First-principles data

When Cs2K3AgAs2 (space group C2221) is calculated with DD-RSH-CAM with spin-orbit coupling, the theoretical excess of the least direct gap over the band gap by DD-RSH-CAM is 0.11 eV.